Calculated properties

MnFe₂Pt₉ in P4/mmm, No. 123 by r2SCAN -> magnetic moment 1.18 μB per atom
HfFe in P6̄m2, No. 187 by r2SCAN+rVV10 -> magnetic moment 0.00 μB per atom
VTa₂NbS₈ in Pmmm, No. 47 by RPBE -> magnetic moment 0.13 μB per atom
VMoTe₂ in P3̄m1, No. 164 by PBE (remark: doubtful) -> magnetic moment 0.25 μB per atom